Simulation summary

(10$\bar{1}$0)-oriented Mg$_{2}$K$_{2}$Si$_{2}$O$_{7}$ surface (space group P$\bar{3}$1m), slab thickness = 8.8 Å; LDA (remark: doubtful: it includes the strain energy of another functional's geometry); surface formation energy: 1.11 J/m^2
Ga$_{2}$Pd$_{7}$Sc (space group I4/mmm); PET-OMAD-S (machine-learned potential); single-crystal elastic constant C44: 46.88 GPa; isotropic Poisson ratio (VRH): 0.363; speed of sound (longitudinal, polycrystalline): 4.612 km s⁻¹; isotropic aggregate V$_{S}$: 2.140 km s⁻¹; θ$_{D}$ from elastic constants: 286.0 K
(11$\bar{2}$0)-oriented AlNiPdHf surface (space group P6$_{3}$mc), slab thickness = 10.4 Å; r2SCAN+rVV10; surface formation energy: 2.32 J/m^2
Ba$_{3}$Se$_{2}$Po (space group P$\bar{3}$m1); r2SCAN+D3(BJ)-ATM; mean atomic volume: 39.2 Å3/atom
(110)-oriented InAu$_{2}$Zr$_{3}$ surface (space group P4/mmm), slab thickness = 8.7 Å; PBEsol; density of states within about 0.2 eV of the Fermi energy: 1.052 states/eV per atom
(010)-oriented Sn$_{2}$AuNi surface (space group Pmmn), slab thickness = 9.0 Å; r2SCAN; average distance from each atom to its closest neighbor: 2.610 Å; film thickness (nucleus to nucleus): 7.110 Å; minimum atomic pair distance r$_{min}$: 2.503 Å
SnSi$_{3}$Ge$_{2}$C$_{2}$ (space group Pm); PET-OMat-S (machine-learned potential) (remark: doubtful: the cell and its end members may not have kept one structure); mixing enthalpy with respect to Pmm2 SnSi$_{5}$C$_{2}$ and Pmm2 SnGe$_{5}$C$_{2}$: 30.59 meV/atom
SrO$_{3}$ (space group Aea2); PBEsol; isotropic aggregate V$_{S}$: 2.119 km s⁻¹; θ$_{D}$ from elastic constants: 294.8 K